Simulation summary

Formula & Symmetry & Method & Lattice constant a [Å] & Lattice constant c [Å] & Density [g/cm³] & Mean distance to the nearest neighbour [Å] & Shortest distance between two atoms [Å] \\
\hline
ordered In$_{0.2}$Al$_{0.8}$As$_{0.8}$Sb$_{0.2}$ & R3m, rhombohedral & HSE & 4.145 & 50.86 & 4.240 & 2.496 & 2.448 \\